Simulation summary

ErWC2 [R-3m]
functional: DFT-r2SCAN
volume: 12.2 Å³/atom

Zr3Mn4Si4 [Immm], no spin
functional: DFT-r2SCAN
volume: 14.5 Å³/atom

ZrVN [P4/nmm], no spin
functional: DFT-r2SCAN
volume: 12.8 Å³/atom

ZnInAsSe [R3m]
functional: DFT-r2SCAN
volume: 25.8 Å³/atom